Simulation summary

Q: What does r2SCAN molecular dynamics give for the As primary knock-on atom (PKA) in ordered In$_{0.5}$Ga$_{0.5}$As (CuAu-ordered zinc blende structure, bonded to 2 Ga and 2 In, 144-atom cell at 0 K, kicked along [-1 0.89 0.53], 12° from pointing at a bonded neighbour, on a line that passes 0.5 Å from the Ga atom 2.4 Å ahead, one trajectory after a recoil of 10.9 eV)?
A: The kinetic energy of the struck atom (at 7.3 fs) is 9.90 eV, the kinetic energy of the struck atom (at 9.52 fs) is 9.05 eV, the kinetic energy of the struck atom (at 11.85 fs) is 7.83 eV, the kinetic energy of the struck atom (at 20.59 fs) is 2.26 eV, the kinetic energy of the struck atom (at 27.65 fs) is 0.88 eV and the kinetic energy of the struck atom (at 40.87 fs) is 1.05 eV.

Task: estimate the r2SCAN molecular dynamics result for a recoiling Te atom in Sb2Te3 (tetradymite structure, bonded to 3 Sb, 140-atom cell at 0 K, at r2SCAN+rVV10's lattice, kicked about 3° off [000-1], 121° from pointing at a bonded neighbour, on a line that passes 2.2 Å from the Sb atom 4.8 Å ahead, one trajectory after a recoil of 10.9 eV).
Answer: kinetic energy of the struck atom (at 7.97 fs) 10.68 eV, kinetic energy of the struck atom (at 10.77 fs) 10.53 eV, kinetic energy of the struck atom (at 16.43 fs) 10.14 eV, kinetic energy of the struck atom (at 25.15 fs) 9.44 eV, kinetic energy of the struck atom (at 37.32 fs) 8.30 eV and kinetic energy of the struck atom (at 54.02 fs) 6.26 eV